Computed values

a C vacancy near the interface of SiO2 on the polar faces of 4H-SiC, 5.8 Å into the 4H-SiC from interface 2, the C face, (000-1), of 4H-SiC against SiO2, at a site bonded to 4 Si / DFT-HSE06 (remark: one site in one model; a metastable level; this method missed its lab check; includes rebonding) / vertical (-1 → -2) level relative to the valence band maximum of 4H-SiC: 3.31 eV / reorganization energy in the final charge state, q = -1 → -2: 0.64 eV / vertical (-2 → -1) level relative to the valence band maximum of 4H-SiC: 2.12 eV / reorganization energy in the final charge state, q = -2 → -1: 0.54 eV / ΔQ (-1/-2): 2.8 amu^½ Å